First-principles data

Task: estimate the DFT (r2SCAN) result for BiGa3(BO3)4 [R32] (at 300 K).
Answer: third- to second-order force ratio F_3/F_2 in percent at classical thermal displacements 12, four-phonon percentage of the total scattering rate of heat-carrying phonons 7 and percentage of lattice thermal conductivity from wave-like tunnelling 8

Task: estimate the HSE06 + spin-orbit coupling result for electrons in Ag2SiSe3 [P21/c].
Answer: Seebeck coefficient at 900 K and a carrier concentration of 1e+18 cm⁻³ -424 μV K⁻¹, Seebeck coefficient at 900 K and a carrier concentration of 1e+19 cm⁻³ -234 μV K⁻¹ and Seebeck coefficient at 900 K and a carrier concentration of 1e+20 cm⁻³ -95 μV K⁻¹

Task: estimate the DFT (r2SCAN) result for Li₄OsH₆ [R3̄c].
Answer: cohesive energy with SOC 3.03 eV/atom

Task: estimate the HSE06 + spin-orbit coupling result for hole transport in LiBeN [P2₁/c].
Answer: Seebeck coefficient at 300 K and a carrier concentration of 1e+18 cm⁻³ 661 μV K⁻¹, Seebeck coefficient at 300 K and a carrier concentration of 1e+19 cm⁻³ 463 μV K⁻¹, Seebeck coefficient at 300 K and a carrier concentration of 1e+20 cm⁻³ 265 μV K⁻¹ and Seebeck coefficient at 300 K and a carrier concentration of 1e+21 cm⁻³ 85 μV K⁻¹